DFT results

formula & space group & case & functional & remark & result \\
\hline
monoclinic HfO$_{2}$ & P2$_{1}$/c & carbon–niobium defect pair (CO–NbHf), charge -2, spin 1/2, on the O site with 4 Hf at a mean 2.20 Å, about C1 symmetry, nucleus: Hf with 7 O at 2.05 to 2.27 Å, 3.43 Å from the atom with the most spin & r²SCAN on HSE06 geometries & - & site spin magnetisation (Voronoi-cell integration) 0.006 electrons \\
InGaZnO$_{4}$ & P2/m & nitrogen–nitrogen defect pair (NO–NO), Ga and Zn ordered in rows, charge +1, spin 1/2, on the O site with 2 Ga and 2 Zn at a mean 1.99 Å and the O site with 2 Ga and 2 Zn at a mean 1.99 Å, about C2h symmetry, nucleus: Ga with 5 O at 1.88 to 2.16 Å, 3.55 Å from the atom with the most spin, mean of 4 alike & DD-PBE0 on HSE06 geometries & - & site spin magnetisation (Voronoi-cell integration) 0.000 electrons \\
diamond cubic Si & - & chlorine at an interstitial site (Cl$_\text{i}$), charge 0, spin 1/2, about C2 symmetry, nucleus: Si with 1 Cl at 2.17 Å and 3 Si at 2.31 to 2.37 Å, with the most spin, mean of 2 alike & HSE06 hybrid DFT & the cell is far too small for this state; sensitive to the k-mesh & site spin magnetisation (Voronoi-cell integration) 0.069 electrons; N$_{s}$↑ − N$_{s}$↓ in the atom's PAW sphere 0.008 electrons; p contribution to the site's PAW-sphere spin magnetisation 0.017 electrons; d-projected spin magnetization within the atom's PAW sphere 0.001 electrons \\
rutile GeO2 & P42/mnm & Cd on Ge's site, charge -1, spin 1/2, about D2h symmetry, nucleus: Ge with 6 O at 1.87 to 1.91 Å, 5.76 Å from the atom with the most spin, mean of 2 alike & HSE06 hybrid DFT & - & site spin magnetisation (Voronoi-cell integration) 0.000 electrons \\